Computed values

At the HSE06 at r2SCAN's lattice level, the boron–titanium complex (B_Si–Ti_Si) in β-trisilicon tetranitride (Cs geometry, charge q = -1) shows a ⟨d(B–N)⟩ over 3 N neighbors of the defect B of 1.591 Å.